Q: What does PET-OMat-S (machine-learned potential) give for hexagonal TiIrP (space group P-62m) (remark: without LO-TO splitting)?
A: The highest zone-center phonon is 419 cm⁻¹.